crystal & space group & system & method & result & experiment \\
\hline
SrB$_2$VO$_6$ & R$\bar{3}$, no. 148 & - & r2SCAN meta-GGA & maximum local spin moment 1.020 μ_B & - \\
MnS & R-3m & +0.8% uniaxial strain along [0001] & PBE+rVV10L+U & maximum local spin moment 4.530 μ_B; ΔE vs. the undeformed cell 0.333 meV per atom; uniaxial stress σ (positive in tension) 0.849 GPa & unstrained MnS (α, Fm-3m): ordered moment 5 μB (for Mn, low temperature, neutron diffraction) \\